DFT results

Within LDA, the (100) surface of V5Al [Cmmm] (8.6 Å film) is found to have an electronic density of states near the Fermi level (within about 0.2 eV) of 1.268 states/eV per atom.
SrIrNiSb2 [P4/nmm] was studied in MVS, where its electronic density of states near the Fermi level (within about 0.2 eV) equals 0.480 states/eV per atom.
a (110)-oriented tetragonal NbAu surface [P4/mmm] (d_slab = 10.0 Å) was studied in mBEEF, where its electronic density of states near the Fermi level (within about 0.2 eV) equals 0.691 states/eV per atom.
A (101) film of Ca2ScPd3 (about 10 Å thick (on the ordered crystal's own axes), with La for the outermost Ca) was studied in GGA-PBEsol, where its electronic density of states near the Fermi level (within about 0.2 eV) equals 0.711 states/eV per atom.
SmCoSb2 [P4/nmm] was studied in vdW-DF2, where its electronic density of states near the Fermi level (within about 0.2 eV) equals 1.705 states/eV per atom, its spin polarization near the Fermi level equals 72.58 % and its highest spin moment of any atom equals 5.370 Bohr magnetons.
Within HSE, a (10-10)-oriented rhombohedral CaAg4ZnGa2 surface [R-3m] (d_slab = 3.9 Å) is found to have an electronic density of states near the Fermi level (within about 0.2 eV) of 0.294 states/eV per atom.
a (110)-oriented tetragonal NbCuAl surface [I4mm] (d_slab = 16.2 Å) was studied in GGA-PBEsol, where its electronic density of states near the Fermi level (within about 0.2 eV) equals 0.497 states/eV per atom.
tetragonal Sc3PdNi2 [P4/mmm] was studied in GGA-PBEsol, where its electronic density of states near the Fermi level (within about 0.2 eV) equals 0.607 states/eV per atom, its Voigt–Reuss–Hill shear modulus equals 44.10 GPa, its Young's modulus (Voigt–Reuss–Hill average) equals 118.0 GPa, its C11 equals 168.6 GPa, its C12 equals 90.99 GPa and its C13 equals 100.7 GPa.
Within MS-PBEl, a (010)-oriented orthorhombic Fe5Zn surface [Cmmm] (d_slab = 5.9 Å) is found to have an electronic density of states near the Fermi level (within about 0.2 eV) of 0.908 states/eV per atom, a spin polarization near the Fermi level of -63.44 % and a highest spin moment of any atom of 2.830 Bohr magnetons.
Within HSE, a (110)-oriented tetragonal TiPtAu surface [P4/nmm] (d_slab = 9.5 Å) (remark: doubtful) is found to have an electronic density of states near the Fermi level (within about 0.2 eV) of 0.447 states/eV per atom.
Within BEEF-vdW, the (101) surface of Ag9Cu [P4/m] (10.1 Å film) is found to have an electronic density of states near the Fermi level (within about 0.2 eV) of 0.291 states/eV per atom.
Within r2SCAN+rVV10, a (311)-oriented L12 Pt3Al surface (d_slab = 5.8 Å) is found to have an electronic density of states near the Fermi level (within about 0.2 eV) of 0.613 states/eV per atom.
Within GGA-PBEsol, a (001)-oriented B19 MoRh surface (d_slab = 14.3 Å) is found to have an electronic density of states near the Fermi level (within about 0.2 eV) of 0.867 states/eV per atom.
Within HSE, a (11-20)-oriented hexagonal Zr4RuAlC2 surface [P-6m2] (d_slab = 8.1 Å) is found to have an electronic density of states near the Fermi level (within about 0.2 eV) of 0.444 states/eV per atom.
hexagonal MnCuGa [P-6m2] was studied in PBEsol+SOC, where its electronic density of states near the Fermi level (within about 0.2 eV) equals 0.490 states/eV per atom, its highest spin moment of any atom equals 2.898 Bohr magnetons and its maximum absolute m_orb over all atomic sites equals 0.012 Bohr magnetons.
Within GGA-PBEsol, a (10-10)-oriented rhombohedral Sc2Au4ZnGa surface [R-3m] (d_slab = 5.3 Å) is found to have an electronic density of states near the Fermi level (within about 0.2 eV) of 0.592 states/eV per atom.